W2TiSi2C5 (space group R3m) by r²SCAN+rVV10 -> average DOS within approximately ±0.2 eV of the Fermi level 0.334 states/eV per atom
Co₂MnNiB₂ (space group #42) by AM05 -> average DOS within approximately ±0.2 eV of the Fermi level 0.994 states/eV per atom, spin polarisation of the electronic states near the Fermi level -38.36 %, highest spin magnetic moment among all atomic sites 2.446 Bohr magnetons
ScCo₃B₂ (space group #191), uniaxial [112̄0] strain of +1% by DFT (LDA) -> average DOS within approximately ±0.2 eV of the Fermi level 0.484 states/eV per atom, strain energy 1.113 meV per atom, applied uniaxial stress (σ > 0 for tension) 3.335 GPa
ordered In₀.₅GaAl₀.₅NSb (space group #6) by HISS -> average DOS within approximately ±0.2 eV of the Fermi level 0.209 states/eV per atom
TaVSi4 (space group Cm), on the lattice of TaNbSi4 by rev-vdW-DF2 -> average DOS within approximately ±0.2 eV of the Fermi level 0.654 states/eV per atom
YTi₂N₃ (space group #139), pressurized to 4.5 GPa by rMS-RPBEl -> average DOS within approximately ±0.2 eV of the Fermi level 0.391 states/eV per atom
Ru₂MnGa (space group #225), lattice fixed to that of Co₂MnGa by DFT (LDA) -> average DOS within approximately ±0.2 eV of the Fermi level 0.259 states/eV per atom, average vF 3.921 10⁵ m/s, spin polarisation of the electronic states near the Fermi level 43.20 %, highest spin magnetic moment among all atomic sites 2.130 Bohr magnetons
TaB (space group #63), uniaxial [001] strain of -0.75% by PBEsol+SOC -> average DOS within approximately ±0.2 eV of the Fermi level 0.209 states/eV per atom, average vF 5.980 10⁵ m/s
VSe (space group #187), lattice fixed to that of TiSe by DFT (PBEsol) -> average DOS within approximately ±0.2 eV of the Fermi level 1.018 states/eV per atom, average vF 2.720 10⁵ m/s
LaAg₂GeSi (space group #107), (001) biaxial strain, ε = -1.2% by hybrid DFT (HSE06) -> average DOS within approximately ±0.2 eV of the Fermi level 0.186 states/eV per atom, strain energy 3.026 meV per atom, average in-plane stress (tensile positive) -2.065 GPa
Y₂SnSe (space group #166) by optB88-vdW -> average DOS within approximately ±0.2 eV of the Fermi level 0.367 states/eV per atom, average vF 4.288 10⁵ m/s
Ni₂CuIn₄ (space group #139) by DFT (PBEsol) (remark: doubtful) -> average DOS within approximately ±0.2 eV of the Fermi level 0.380 states/eV per atom
B2 NiAl (space group Pm-3m), +6.75% shear strain between [001] and [110] by optB88-vdW -> average DOS within approximately ±0.2 eV of the Fermi level 0.410 states/eV per atom, average vF 7.250 10⁵ m/s, strain energy 19.51 meV per atom, shearing stress 7.722 GPa
Li₂Ga (space group #63), uniaxial [010] strain of +1% by LDA (VWN) -> average DOS within approximately ±0.2 eV of the Fermi level 0.239 states/eV per atom
ordered PdGe₀.₂Si₀.₈ (space group #123) by r²SCAN+rVV10+SOC (remark: doubtful) -> average DOS within approximately ±0.2 eV of the Fermi level 0.331 states/eV per atom
WRu₄Al₃ (space group #139), uniaxial [100] strain of -0.75% by rev-vdW-DF2 -> average DOS within approximately ±0.2 eV of the Fermi level 0.329 states/eV per atom
NbPdGe (space group #189) by AM05 -> average DOS within approximately ±0.2 eV of the Fermi level 0.832 states/eV per atom
AuCu2SbS4 (space group I-42m), +1% uniaxial strain along [001] by r²SCAN+SOC -> average DOS within approximately ±0.2 eV of the Fermi level 0.098 states/eV per atom
RhPdCu₆ (space group #123), lattice fixed to that of RhNiCu₆ by WC (remark: doubtful) -> average DOS within approximately ±0.2 eV of the Fermi level 0.668 states/eV per atom
SrMgAl₄ (space group #191), uniaxial [112̄0] strain of -1% by mBEEF -> average DOS within approximately ±0.2 eV of the Fermi level 0.399 states/eV per atom
Y₄Sn₂N (space group #139), lattice fixed to that of Y₄Ge₂N by DFT (LDA) -> average DOS within approximately ±0.2 eV of the Fermi level 0.706 states/eV per atom
LaRhGe₃ (space group #107), lattice fixed to that of LaCoGe₃ by mBEEF -> average DOS within approximately ±0.2 eV of the Fermi level 0.299 states/eV per atom
Lu4SnN2S (space group P-6m2) by DFT (PBEsol) -> average DOS within approximately ±0.2 eV of the Fermi level 0.279 states/eV per atom, Voigt–Reuss–Hill shear modulus 84.97 GPa, E_VRH 207.4 GPa, elastic modulus C11 230.1 GPa, elastic modulus C12 64.43 GPa, elastic modulus C13 70.58 GPa
HfTiVN₃ (space group #44) by DFT (PBEsol) -> average DOS within approximately ±0.2 eV of the Fermi level 0.522 states/eV per atom, Voigt–Reuss–Hill shear modulus 157.0 GPa, E_VRH 398.7 GPa, Hill-averaged Poisson ratio 0.270, polycrystalline P-wave velocity 7.442 km s⁻¹, S-wave velocity of the polycrystalline material 4.180 km s⁻¹